First-principles data

- amorphous indium-gallium oxide (1:5 In:Ga), Ga atom (bonded to 5 O; 3.89 Å from the defect) at interstitial H (charge +1; as a hydroxyl; nearest metals Ga at 2.3 Å, In at 2.4 Å, Ga at 2.5 Å, In at 2.7 Å and Ga at 2.8 Å): LAK on r²SCAN geometries (remark: such values missed their lab check; a learned potential made the glass; the sign means little, as η is near 1) C_Q(⁷¹Ga) -9.5 MHz
- amorphous Ga-Zn oxide (Ga:Zn = 5:1), Ga atom (bonded to 4 O; 3.85 Å from the defect) at an O vacancy (charge +2; the missing O was bonded to 2 Ga and 1 Zn; nearest metals Ga at 2.1 Å, Ga at 2.5 Å, Zn at 2.6 Å, Ga at 2.9 Å and Ga at 3.3 Å): r²SCAN (remark: such values missed their lab check; a learned potential made the glass; includes a lasting rearrangement of the glass) C_Q(⁷¹Ga) 26.3 MHz, asymmetry parameter of the nuclear quadrupole interaction 0.47
- amorphous In-Ga-Zn oxide (In:Ga:Zn = 2:3:1), Ga atom (bonded to 5 O at 1.89 to 2.04 Å), defect-free, quenched sample 8: r²SCAN (remark: such values missed their lab check; a learned potential made the glass; the sign means little, as η is near 1) C_Q(⁷¹Ga) -16.5 MHz, asymmetry parameter of the nuclear quadrupole interaction 0.98
- amorphous In-Ga oxide (In:Ga = 1:2), Ga atom (bonded to 4 O at 1.83 to 1.91 Å) (the higher in coupling of 2 such), defect-free, quenched sample 3: HSE06 on r²SCAN geometries (remark: such values missed their lab check; a learned potential made the glass) C_Q(⁷¹Ga) 25.6 MHz
- amorphous indium-gallium oxide (2:1 In:Ga), Ga atom (bonded to 4 O; 3.97 Å from the defect) at an O vacancy holding one H (charge -1; as H on metal; the missing O was bonded to 4 In; nearest metals In at 2.0 Å, In at 2.2 Å, In at 2.4 Å, In at 2.6 Å and Ga at 3.4 Å): LAK on r²SCAN geometries (remark: such values missed their lab check; a learned potential made the glass; it may ionize in a larger cell; metals trap two of the electrons, and in HSE06 such forms are almost never as stable as charge +1; includes a lasting rearrangement of the glass) C_Q(⁷¹Ga) -26.6 MHz
- amorphous In-Ga oxide (In:Ga = 3:1), Ga atom (bonded to 4 O; 3.67 Å from the defect) at interstitial H (charge -1; as H on metal; nearest metals Ga at 1.7 Å, In at 2.0 Å, Ga at 2.6 Å, In at 3.6 Å and Ga at 3.7 Å): LAK on r²SCAN geometries (remark: such values missed their lab check; a learned potential made the glass; usually not the lowest form at this charge) C_Q(⁷¹Ga) -20.4 MHz
- amorphous In-Ga oxide (In:Ga = 1:1), Ga atom (bonded to 4 O at 1.83 to 1.89 Å) (the higher in coupling of 2 such), defect-free, quenched sample 8: HSE06 on r²SCAN geometries (remark: such values missed their lab check; a learned potential made the glass) C_Q(⁷¹Ga) -14.8 MHz
- amorphous gallium-zinc oxide (1:1 Ga:Zn), Ga atom (bonded to 4 O; 3.63 Å from the defect) at an O vacancy holding one H (charge -1; as H on metal; the missing O was bonded to 2 Ga and 1 Zn; nearest metals Zn at 1.7 Å, Ga at 1.7 Å, Ga at 2.1 Å, Zn at 3.4 Å and Ga at 3.5 Å): HSE06 on r²SCAN geometries (remark: such values missed their lab check; a learned potential made the glass; metals trap two of the electrons; the sign means little, as η is near 1) C_Q(⁷¹Ga) 9.8 MHz
- amorphous In-Ga-Zn oxide (In:Ga:Zn = 1:4:1), Ga atom (bonded to 5 O at 1.87 to 2.05 Å), defect-free, quenched sample 5: HSE06 on r²SCAN geometries (remark: such values missed their lab check; a learned potential made the glass; the sign means little, as η is near 1) C_Q(⁷¹Ga) -5.6 MHz
- amorphous gallium-zinc oxide (1:2 Ga:Zn), Ga atom (with a share of the trapped electrons; neighbours O at 1.89, 2.01 and 2.04 Å; nearest metal Zn at 2.61 Å; 1.65 Å from the defect) at an O vacancy holding one H (charge -1; as H on metal; the missing O was bonded to 1 Ga and 3 Zn; nearest metals Ga at 1.7 Å, Zn at 1.9 Å, Zn at 2.1 Å, Zn at 2.3 Å and Ga at 3.5 Å): HSE06 on r²SCAN geometries (remark: such values missed their lab check; a learned potential made the glass; metals trap two of the electrons, and in HSE06 such forms are almost never as stable as charge +1) C_Q(⁷¹Ga) -28.2 MHz, asymmetry parameter of the nuclear quadrupole interaction 0.69
- amorphous Ga-Zn oxide (Ga:Zn = 2:1), Ga atom (bonded to 5 O at 1.89 to 2.03 Å), defect-free, quenched sample 3: r²SCAN (remark: such values missed their lab check; a learned potential made the glass) C_Q(⁷¹Ga) -17.4 MHz, asymmetry parameter of the nuclear quadrupole interaction 0.54
- amorphous In-Ga-Zn-O (In:Ga:Zn = 3:1:1), Ga atom (bonded to 4 O; 2.57 Å from the defect) at interstitial H (charge -1; as a hydroxyl; nearest metals Ga at 2.6 Å, Ga at 2.7 Å, In at 2.7 Å, In at 2.8 Å and In at 3.2 Å): r²SCAN (remark: such values missed their lab check; a learned potential made the glass; metals trap two of the electrons, and in HSE06 such forms are almost never as stable as charge +1) C_Q(⁷¹Ga) -15.4 MHz, asymmetry parameter of the nuclear quadrupole interaction 0.16
- non-crystalline Ga2O3, Ga atom (neighbours O at 1.84, 1.86 and 1.87 Å; H at 1.52 Å; nearest metal Ga at 3.18 Å; 1.52 Å from the defect) at an O vacancy holding two H (charge 0; as two H on metals; the missing O was bonded to 3 Ga; nearest metals Ga at 1.9 Å, Ga at 2.2 Å, Ga at 2.6 Å, Ga at 2.7 Å and Ga at 2.9 Å): LAK on r²SCAN geometries (remark: such values missed their lab check; a learned potential made the glass) C_Q(⁷¹Ga) -22.2 MHz, asymmetry parameter of the nuclear quadrupole interaction 0.09
- amorphous In-Ga-Zn-O (In:Ga:Zn = 3:2:1), Ga atom (bonded to 4 O; 2.38 Å from the defect) at interstitial H (charge -1; as H on metal; nearest metals Ga at 1.7 Å, Zn at 1.7 Å, Ga at 2.4 Å, In at 2.9 Å and In at 2.9 Å): r²SCAN (remark: such values missed their lab check; a learned potential made the glass; usually not the lowest form at this charge) C_Q(⁷¹Ga) 19.4 MHz, asymmetry parameter of the nuclear quadrupole interaction 0.30
- amorphous InGaZnO4, Ga atom (bonded to 5 O; 3.59 Å from the defect) at an O vacancy holding one H (charge -1; as H on metal; the missing O was bonded to 1 In, 1 Ga and 1 Zn; nearest metals Ga at 1.7 Å, Zn at 1.7 Å, In at 2.4 Å, Ga at 2.6 Å and In at 2.9 Å): HSE06 on r²SCAN geometries (remark: such values missed their lab check; a learned potential made the glass; it may ionize in a larger cell; metals trap two of the electrons, and in HSE06 such forms are almost never as stable as charge +1; the sign means little, as η is near 1) C_Q(⁷¹Ga) -11.4 MHz
- amorphous In-Ga-Zn-O (In:Ga:Zn = 2:1:2), Ga atom (bonded to 5 O at 1.82 to 2.20 Å), quenched sample no. 7, free of defects: r²SCAN (remark: such values missed their lab check; a learned potential made the glass; the sign means little, as η is near 1) C_Q(⁷¹Ga) -14.5 MHz, asymmetry parameter of the nuclear quadrupole interaction 0.97
- amorphous In-Ga-Zn-O (In:Ga:Zn = 1:2:1), Ga atom (neighbours O at 1.84, 1.86, 1.94, 2.11 and 2.17 Å; nearest metal Ga at 2.87 Å; 3.05 Å from the defect) at an O vacancy (charge +2; the missing O was bonded to 1 In and 2 Ga; nearest metals In at 2.4 Å, Ga at 2.4 Å, Zn at 2.7 Å, Zn at 2.8 Å and Zn at 3.0 Å): r²SCAN (remark: such values missed their lab check; a learned potential made the glass) C_Q(⁷¹Ga) 17.5 MHz, asymmetry parameter of the nuclear quadrupole interaction 0.28
- amorphous In-Ga-Zn oxide (In:Ga:Zn = 1:1:2), Ga atom (with a share of the trapped electrons; neighbours O at 1.92, 1.94 and 1.95 Å; nearest metal Zn at 2.51 Å; 1.69 Å from the defect) at an O vacancy holding one H (charge -1; as H on metal; the missing O was bonded to 1 Ga and 2 Zn; nearest metals Zn at 1.6 Å, Ga at 1.7 Å, Zn at 2.1 Å, Zn at 3.2 Å and Ga at 3.3 Å): LAK on r²SCAN geometries (remark: such values missed their lab check; a learned potential made the glass; it may ionize in a larger cell; metals trap two of the electrons, and in HSE06 such forms are almost never as stable as charge +1) C_Q(⁷¹Ga) -28.0 MHz, asymmetry parameter of the nuclear quadrupole interaction 0.19
- amorphous In-Ga-Zn-O (In:Ga:Zn = 1:3:2), Ga atom (bonded to 5 O; to 4 O without the defect; 2.57 Å from the defect) at interstitial H (charge -1; as a hydroxyl; nearest metals Zn at 2.3 Å, Zn at 2.4 Å, Ga at 2.6 Å, In at 2.6 Å and In at 3.0 Å): HSE06 on r²SCAN geometries (remark: such values missed their lab check; a learned potential made the glass; metals trap two of the electrons, and in HSE06 such forms are almost never as stable as charge +1) C_Q(⁷¹Ga) 14.7 MHz